DFT results

PBEsol gives ε-Fe3N (spins up-up-down-down) a theoretical electronic band gap of 0.00 eV.
PBEsol predicts that tetragonal La2CrRu3P4 in P-4m2 has a spin polarisation of the electronic states near the Fermi level of -9.61 % and a largest local magnetic moment (spin contribution) of 2.195 μ_B.
rev-vdW-DF2 gives monoclinic As2SSe2 in C2/m (at 1 GPa) a reflectivity at 589 nm of 56.50 %, a refractive index at 589 nm of 5.447, an extinction coefficient at 589 nm of 2.920, a refractive index at 193 nm of 0.907 and an extinction coefficient at 193 nm of 1.765. In the lab, As2SSe2 (amorphous) at ambient pressure shows a refractive index of 2.7 (at 1550 nm).
r2SCAN gives rhombohedral HgZn3S2Se2 in R3m (+1% biaxial strain in the (0001) plane) a strain energy of 1.592 meV per atom and a mean in-plane normal stress in the tension-positive convention of 1.181 GPa.